First-principles data

Q: What does r²SCAN give for the (120) surface of Bi2WO6 [Pca21] (remark: perhaps lowered by a distortion)?
A: The surface energy γ is 0.68 J/m2.